Calculated properties

At the B1WC level, SnSi3 (Pmmn) (-2.25% biaxial strain in the (010) plane) shows a volume of 22 Å³/atom.
At the DFT-r2SCAN level, CaLaNi2Si4 (calcium lanthanum nickel silicide) (Amm2) ((100) biaxial strain, ε = +2%) shows a density of states within about 0.2 eV of the Fermi level of 0.403 states/eV per atom, an energy relative to the unstrained cell of 8.472 meV/atom and a mean in-plane stress, positive in tension of 3.797 GPa.
At the PET-OMat-S (machine-learned potential) level, Sn3Ge6Si (R3m) shows a lowest optical phonon at the zone centre (negative if imaginary) of 32.43 cm⁻¹.
At the DFT-PBEsol level, W2CrFe (Fm-3m) shows a bulk modulus of 289 GPa.
According to DFT (LDA), BaC2 (barium carbide) (C2/c) has a volume of 22 Å³/atom.
According to optB88-vdW, CsAlSi (cesium aluminum silicide) (P-6m2) has a formation energy of -0.2 eV/atom.
According to DFT-r2SCAN, Al1 Ga1 Hg1 S3 Se1 (P1) ((010) biaxial strain, ε = -1%) has a volume of 23 Å³/atom.
At the DFT-PBEsol level, BaAs3 (barium arsenide) (C2/m) ((001) biaxial strain, ε = +1.6%) shows a density of states within about 0.2 eV of the Fermi level of 0.107 states/eV per atom, an energy relative to the unstrained cell of 2.989 meV/atom and a mean in-plane stress, positive in tension of 1.129 GPa.